DFT results

| compound | space group | functional | Tc obtained from the isotropic Eliashberg equations with the r²SCAN functional [K] |
|---|---|---|---|
| CuBe₃Al₂ | P6₃/mmc, No. 194 | isotropic Eliashberg theory in r2SCAN | 0.5 |
| Hf2S | P63/mmc | isotropic Eliashberg theory in r2SCAN | 0.0 |
| Nb₂B₂C | P6̄m2, No. 187 | isotropic Eliashberg theory in r2SCAN | 8.7 |
| Ra₂ThAu₆ | P6/mmm, No. 191 | isotropic Eliashberg theory in r2SCAN | 0.9 |
| Ti₂NbCN₂ | P6₃mc, No. 186 | isotropic Eliashberg theory in r2SCAN | 15.5 |
| ScPt₃B | Cmm2, No. 35 | isotropic Eliashberg theory in r2SCAN | 0.4 |
| TlCu4TeSe2 | P4/mmm | isotropic Eliashberg theory in r2SCAN | 0.0 |
| Ti4SiC3 | P63/mmc | isotropic Eliashberg theory in r2SCAN | 1.8 |
| neodymium diantimonide | Cmce, No. 64 | isotropic Eliashberg theory in r2SCAN | 0.0 |
| ThHg₂ | P6₃/mmc, No. 194 | isotropic Eliashberg theory in r2SCAN | 0.0 |
| LiLaMg2 | P42/mmc | isotropic Eliashberg theory in r2SCAN | 0.0 |
| SrAlSn | P3m1, No. 156 | isotropic Eliashberg theory in r2SCAN | 1.5 |